Cr6ZnGeC2 [P4/mmm] by MACE-MPA-0 (machine-learned potential) -> mean atomic volume 11 Å³ per atom
ordered Sn0.5Ge0.5 [P6_3mc], [11-20] axis strained uniaxially by -1.6% by DFT (LDA) -> mean atomic volume 27 Å³ per atom
ordered CeCl1.5Br1.5 [Pm], [010] axis strained uniaxially by -1.2% by PET-OMat-S (machine-learned potential) -> mean atomic volume 29 Å³ per atom
ordered In0.5Al0.5N [P3m1] by PBEsol+D3(BJ) -> mean atomic volume 13 Å³ per atom